* bare buckled-dimer Si(100)-p(2×2) + Cl (8.5 nm⁻²), recoil ejection of SiCl3 from the surface, surface-normal impulse toward the vacuum on all of SiCl3, linked to the slab by 1 Si–Si bond, its Si located 1.35 Å below the uppermost atom, 1.18 nm² cell at 0 K: PBEsol on r²SCAN geometries (remark: the same calculation in r2SCAN missed its lab check on differences between elements' cohesive energies) energy to remove a neutral SiCl3 fragment to infinity without any relaxation 2.72 eV
* amorphous SiO2 surface with a free OH density of 1.4 nm⁻², recoil ejection of H from the surface, PKA: outermost H with 1 H–O bond to the surface, direction: outward normal, cell: 1.45 nm², temperature: 0 K: r²SCAN (remark: not checked against measurements; a learned potential made the glass) energy cost of removing a neutral hydrogen atom with all atomic positions fixed 5.36 eV
* chlorine-terminated Si0.5Ge0.5 (100) in the 2×1 reconstruction with singly capped dimer atoms, recoil ejection of Cl from the surface, kick 50° from the outward normal at a random open azimuth to the Cl atom, which has 1 Cl-Ge bond to the surface and is outermost, 1.22 nm² cell at 0 K: PBEsol on r²SCAN geometries (remark: not checked against measurements) energy cost of removing a neutral chlorine atom with all atomic positions fixed 3.80 eV
* Cu(100), with half a layer of Cl in fourfold hollows (c(2×2)), recoil ejection of Cl from the surface, kick along the outward normal to the Cl atom, which has 4 Cl-Cu bonds to the surface and is outermost, 1.01 nm² cell at 0 K: RPBE on r²SCAN geometries (remark: the same calculation in r2SCAN missed its lab check on differences between elements' cohesive energies) energy cost of removing a neutral chlorine atom with all atomic positions fixed 2.72 eV
* chlorinated monoclinic HfO2(-111), with 2.3 terminal Cl and 6.9 bridging Cl per nm², recoil ejection of Cl from the surface, kick 25° from the outward normal at a random open azimuth to the Cl atom, which has 1 Cl-Hf bond to the surface and is outermost, 1.31 nm² cell at 0 K: r²SCAN (remark: not checked against measurements) energy cost of removing a neutral chlorine atom with all atomic positions fixed 5.28 eV
* β-Si3N4(0001) with 6.0 NH2 and 6.0 NH per nm², then modified (NH2 replaced by Cl: 0.7 per nm²), recoil ejection of Cl from the surface, kick along the outward normal to the Cl atom, which has 1 Cl-Si bond to the surface and lies 0.48 Å below the highest atom, 1.50 nm² cell at 0 K: RPBE on r²SCAN geometries (remark: not checked against measurements) energy cost of removing a neutral chlorine atom with all atomic positions fixed 4.55 eV